{"compound": "rutile GeO2", "space_group": "No. 136", "system": "arsenic incorporated on the germanium sublattice next to a vacant oxygen site, charge 0, spin 1/2, about Cs symmetry, nucleus: Ge with 5 O at 1.87 to 1.96 Å, with the most spin", "method": "DFT-HSE06", "remark": "this charge is never the stable one; the isotropic part lacks core polarization", "a_iso(⁷³Ge) [MHz]": -716, "anisotropic ⁷³Ge hyperfine coupling constant b (A∥ = a + 2b) [MHz]": -12.9}
{"compound": "Ge-I", "system": "gallium substitutional next to a nitrogen substitutional, at the measured lattice, charge -1, spin 1/2, about C3v symmetry, nucleus: Ge with 1 N at 2.08 Å and 3 Ge at 2.50 Å, with the most spin, mean of 3 alike", "method": "DFT-HSE06", "remark": "the cell is far too small for this state; sensitive to the k-mesh; the isotropic part lacks core polarization", "a_iso(⁷³Ge) [MHz]": -69.7, "anisotropic ⁷³Ge hyperfine coupling constant b (A∥ = a + 2b) [MHz]": -2.29}
{"compound": "zinc-blende SiGe", "space_group": "F-43m", "system": "interstitial Mn, an ordered alloy, charge +1, spin 2, about C3v symmetry, nucleus: Ge with 4 Si at 2.40 Å, 4.8 Å from the atom with the most spin", "method": "PBEsol on HSE06 geometries", "remark": "the isotropic part lacks core polarization", "a_iso(⁷³Ge) [MHz]": 2.11, "anisotropic ⁷³Ge hyperfine coupling constant b (A∥ = a + 2b) [MHz]": -0.06}
{"compound": "alpha-Al2O3", "space_group": "No. 167", "system": "fluorine incorporated on the oxygen sublattice next to germanium incorporated on the aluminum sublattice, charge -1, spin 1/2, about C1 symmetry, nucleus: Ge with 2 O at 1.94 to 1.95 Å, part of the defect and with the most spin", "method": "DFT-HSE06", "remark": "this charge is never the stable one; the isotropic part lacks core polarization", "a_iso(⁷³Ge) [MHz]": -5.23, "anisotropic ⁷³Ge hyperfine coupling constant b (A∥ = a + 2b) [MHz]": -44.8}